crystal, case, functional, remark, BE(Si 2p3/2) relative to E_vac of the surface prior to adsorption (single-line experimental calibration) [eV], silicon 2p3/2 core-electron binding energy shift (ΔCEBE) from the same level in the substrate [eV]
clean Si(100)-p(2×2) surface with asymmetric dimers, "surface Si atom (bonded to 3 Si, and to Cl of the adsorbate; 0.3 Å below the adsorbate-free surface's top heavy atom; one of 3 alike) beside reacted InCl3 (split into In (on Si) and 3 × Cl (on Si)), coverage 0.85 per nm²", HSE06 ΔSCF on r2SCAN+rVV10 geometries, "its lab check passed, but had no case like this; other products may be lower", 105.25, 0.95